First-principles data

Sr4GeTe5 (No. 139)
functional: DFT-PBEsol
hole mass (harmonic mean over directions): 0.384 m_e
shear modulus (Hill average): 22.54 GPa
Young's modulus (Hill average): 56.41 GPa
elastic constant C11: 68.01 GPa
elastic constant C12: 36.33 GPa

Hf2Ni2GaSb (No. 122)
functional: HLE17
remark: doubtful: the gap is so narrow that the bands may be inverted
hole mass (harmonic mean over directions): 0.683 m_e

Ba3Be3AsP2H3 (R3)
functional: DFT-PBEsol
hole mass (harmonic mean over directions): 2.177 m_e
shear modulus (Hill average): 47.12 GPa
Young's modulus (Hill average): 112.8 GPa
highest zone-centre vibration of the computed cell: 1479 cm⁻¹
energy of mixing from BaBePH and BaBeAsH in the P3m1 structure: 0.059 meV/atom
Poisson's ratio (Hill average): 0.197

CdIn2Se2Te2 (No. 5)
functional: optB88-vdW
hole mass (harmonic mean over directions): 0.153 m_e

In3Ga3PAs5 (No. 25)
functional: mTASK
hole mass (harmonic mean over directions): 0.135 m_e

RbAgZnSe2 (No. 67)
functional: DFT-r2SCAN
hole mass (harmonic mean over directions): 0.604 m_e

BaLuO2Cl (No. 99)
functional: TASK
remark: doubtful
hole mass (harmonic mean over directions): 2.026 m_e

BaLa2S4 (No. 227)
functional: DFT-PBEsol
hole mass (harmonic mean over directions): 0.982 m_e
shear modulus (Hill average): 8.38 GPa
Young's modulus (Hill average): 23.80 GPa
elastic constant C11: 53.71 GPa
elastic constant C12: 47.88 GPa
elastic constant C44: 16.39 GPa

AgAlSiSe4 (No. 82)
functional: DFT-PBEsol
hole mass (harmonic mean over directions): 0.974 m_e
shear modulus (Hill average): 20.82 GPa
Young's modulus (Hill average): 52.89 GPa
elastic constant C11: 55.83 GPa
elastic constant C12: 24.18 GPa

Ir2RhP3I5Cl (No. 8)
functional: r2SCAN+rVV10
remark: doubtful: the gap is so narrow that the bands may be inverted
hole mass (harmonic mean over directions): 0.566 m_e

SrCa2Sb2 (No. 164)
functional: DFT-r2SCAN
hole mass (harmonic mean over directions): 0.499 m_e

Zn6SeTe5 (No. 115)
functional: DFT-PBEsol
hole mass (harmonic mean over directions): 0.196 m_e
shear modulus (Hill average): 24.70 GPa
Young's modulus (Hill average): 64.02 GPa
elastic constant C11: 91.51 GPa
elastic constant C12: 24.63 GPa

Sr2Au2MgO2Se2 (No. 139)
functional: AK13
hole mass (harmonic mean over directions): 0.686 m_e

CsKS (No. 216)
functional: PBEsol+SOC
remark: doubtful
hole mass (harmonic mean over directions): 2.422 m_e

AsOCl (P4/nmm)
functional: SCAN+rVV10
hole mass (harmonic mean over directions): 0.826 m_e

RbCs2NbO4 (I-42m)
functional: DFT-r2SCAN
hole mass (harmonic mean over directions): 2.240 m_e
shear modulus (Hill average): 5.21 GPa
Young's modulus (Hill average): 14.74 GPa
elastic constant C11: 35.09 GPa
elastic constant C12: 23.26 GPa

GaB2P2Sb (No. 156)
functional: r2SCAN+D3(BJ)
hole mass (harmonic mean over directions): 0.230 m_e

Mg3Cd2HgSe6 (No. 156)
functional: DFT-r2SCAN
hole mass (harmonic mean over directions): 0.355 m_e

Hf2SnS3Se3 (No. 156)
functional: DFT-r2SCAN
hole mass (harmonic mean over directions): 0.288 m_e

Ba4N2HCl (R-3m)
functional: optPBE-vdW
hole mass (harmonic mean over directions): 1.661 m_e

Mg3BeC8 (No. 71)
functional: DFT (LDA)
remark: doubtful
hole mass (harmonic mean over directions): 1.366 m_e

SrMgNI (P63mc)
functional: DFT-PBEsol
hole mass (harmonic mean over directions): 0.437 m_e
shear modulus (Hill average): 26.48 GPa
Young's modulus (Hill average): 68.68 GPa
elastic constant C11: 106.4 GPa
elastic constant C12: 45.51 GPa

BeHgS2 (No. 115)
functional: DFT-r2SCAN
hole mass (harmonic mean over directions): 0.359 m_e

Sr2GaBiO6 (No. 12)
functional: DFT-PBEsol
remark: doubtful
hole mass (harmonic mean over directions): 1.721 m_e

Tl2NaRhF6 (No. 225)
functional: DFT-PBEsol
remark: doubtful
hole mass (harmonic mean over directions): 7.763 m_e

Mg2SnGeN4 (No. 31)
functional: SCAN+rVV10
remark: doubtful
hole mass (harmonic mean over directions): 0.732 m_e

AgZn2AlS4 (No. 121)
functional: WC
hole mass (harmonic mean over directions): 0.557 m_e

Hg2Zn2SeTe3 (P-4m2)
functional: DFT-r2SCAN
remark: doubtful: the gap is so narrow that the bands may be inverted
hole mass (harmonic mean over directions): 0.066 m_e

Sr2PbS3 (No. 164)
functional: DFT-r2SCAN
hole mass (harmonic mean over directions): 0.506 m_e

LiHfNO (No. 59)
functional: DFT-HSE06
remark: doubtful
hole mass (harmonic mean over directions): 0.413 m_e

Zn2TiGeO6 (R3)
functional: DFT-r2SCAN
hole mass (harmonic mean over directions): 2.702 m_e
highest zone-centre vibration of the computed cell: 768.4 cm⁻¹
energy of mixing from ZnTiO3 and ZnGeO3 in the R3c structure: -5.135 meV/atom

RbTaOI2Br2 (No. 5)
functional: rSCAN
remark: doubtful
hole mass (harmonic mean over directions): 0.774 m_e